Simulation summary

| Formula | Symmetry | System | Theory | a-axis lattice constant [Å] | Lattice parameter c [Å] | Volumetric mass density [g/cm³] | Mean nearest-neighbour (NN) spacing [Å] | Shortest Al nearest-neighbour distance [Å] | Distance from aluminum to the furthest atom in its first coordination sphere [Å] |
|---|---|---|---|---|---|---|---|---|---|
| Al8NAs4Sb3 | P3m1 | at 1 GPa | GGA-PBEsol | 4.014 | 26.54 | 4.013 | 2.400 | 1.853 | 2.662 |